Calculated properties

[r²SCAN] chalcopyrite BeSiAs2(0 0 1) slab (I-42d), terminated by half a plane of As over BeSi, from the bulk band edges: E_vac − E_VBM = 5.6 eV